DFT results

Crystal & System & Functional & Remark & Result \\
\hline
Ge_Zn defect near the interface between amorphous Al2O3 and the amorphous InGaZn4O7 beneath it & 2.3 angstroms inside the InGaZn4O7 (amorphous) from interface 1 & r²SCAN & one site in one model; shallow levels aren't counted & stable charge across the gap of amorphous InGaZn4O7 2 e \\
AsH2⁺ formation from gas-phase AsH2Br (e⁻ + AsH2Br → AsH2⁺ + Br + 2e⁻) & - & PBE0-D3(BJ)//ωB97X-D3(BJ) & not checked against measurements & thermochemical threshold energy at 0 K 12.13 eV \\